Calculated properties

At the HSE06 level, the point defect Si_N in 2H-AlN (charge +2, spin 3/2, about C3v symmetry, nucleus: Al with 4 N at 1.86 to 1.90 Å, 4.9 Å from the atom with the most spin, mean of 6 alike) (remark: the isotropic part lacks core polarization) shows a principal ²⁷Al hyperfine value (smallest in size) of 1.63 MHz, a principal ²⁷Al hyperfine value (middle in size) of 1.68 MHz and a principal ²⁷Al hyperfine value (largest in size) of 3.39 MHz.
According to HSE06, Si on Al's site next to interstitial H in α-Al2O3 [R-3c] (charge -1, spin 1/2, about C3 symmetry, nucleus: Al with 6 O at 1.78 to 1.99 Å, 3.94 Å from the atom with the most spin, mean of 3 alike) (remark: the isotropic part lacks core polarization) has a principal ²⁷Al hyperfine value (smallest in size) of 4.49 MHz, a principal ²⁷Al hyperfine value (middle in size) of 5.08 MHz and a principal ²⁷Al hyperfine value (largest in size) of 6.28 MHz.